Simulation summary

1. Al5SeS4 (Immm): PBEsol density of states within about 0.2 eV of the Fermi level 0.420 states/eV per atom